First-principles data

compound	case	theory	remark	result
Si(110) with H termination away from the reaction site	reaction C2H2(g) → C2H2* (addition to dangling bonds; one C atom bonds to each site) at two top atoms that surface each other across a trough (bare Si and bare Si), cell cross-section 1.25 nm² parallel to the surface	transition-state theory on HSE06-D3(BJ)//r2SCAN+rVV10	r2SCAN+rVV10 missed its lab check on barriers	common logarithm of the barrier-crossing frequency per free site, in s⁻¹, from the gas at 1 Torr and 600 °C 4.8; common logarithm of the barrier-crossing frequency per free site, in s⁻¹, from the gas at 1 Torr and 800 °C 4.8; log10 of the surface reaction rate constant in s⁻¹, starting from the adsorbed state, at 400 °C 11.5
silanol-terminated SiO2(101) in the α-cristobalite structure, αOH = 4.9 OH/nm² (single silanols only)	reaction O-Hf(C5H5)(NMe2)2* + O3 → O-Hf(C5H5)(NMe2)(NMeCH2-OOOH)* (oxidant's insertion; following O-H* + HfCp(NMe2)3 → O-Hf(C5H5)(NMe2)2* + HNMe2; the grafted Hf is bonded to one O of the surface), cell cross-section 1.63 nm² parallel to the surface	transition-state theory on RPBE//r2SCAN+rVV10	not checked against measurements; a barrierless path may exist; a higher saddle may lie on the way; a lower path may exist; one determinant describes ozone poorly	common logarithm of the barrier-crossing frequency per free site, in s⁻¹, from the gas at 1 Torr and 200 °C 4.0; common logarithm of the barrier-crossing frequency per free site, in s⁻¹, from the gas at 1 Torr and 300 °C 3.5; common logarithm of the barrier-crossing frequency per free site, in s⁻¹, from the gas at 1 Torr and 400 °C 3.1